Computed values

crystal, space group, functional, remark, result
PdRu, #166, LDA, -, volume per atom 13.6 Å³/atom
Al2CaSe4, #66, r2SCAN, without LO-TO splitting, top zone-centre optical mode 437 1/cm